{"formula": "cubic Al₃Sc (scandium trialuminide)", "sg": "No. 221", "case": "Mn substituting for Al at the (111) antiphase boundary, with a shift of 1/2[1-10]", "xc": "RPBE on r²SCAN geometries", "remark": "not checked against measurements", "segregation energy at the site closest to the fault plane (negative = bound) [eV]": 0.088, "segregation energy at the lowest-energy site near the fault (negative = bound) [eV]": -0.346}